Calculated properties

According to HSE06, a two-dimensional (2D) nanosheet of ordered W0.5Mo0.5S2 has a calculated minimum vertical band gap of 2.237 eV.